HSE06 ΔSCF on r2SCAN+rVV10 geometries predicts that a surface N atom (bonded to 2 H and Si, and to Ta of the adsorbate; donating an H bond to N; 0.1 Å below the adsorbate-free surface's top heavy atom) beside intact adsorbed TaCl5 on Si(100)-(2×1):H,NH2 with one of each on every dimer and all NH2 along the same edge of the row (adsorption density 0.85 nm⁻²) (remark: its lab check passed, but had no case like this) has a BE(N 1s) relative to E_vac of the surface prior to adsorption (single-line experimental calibration) of 403.31 eV.